formula; space group; case; theory; E(ε) − E(0) [meV atom⁻¹]; mean in-plane stress σ∥ (positive = tensile) [GPa]
zinc-blende ZnSe; F-43m; +2% biaxial strain in the (001) plane, other dimensions held; r²SCAN; 7.867; 2.604
cuprite (dicopper oxide); -; +1.5% (001) biaxial strain; rigid-ion Morse (force field); -0.478; -0.406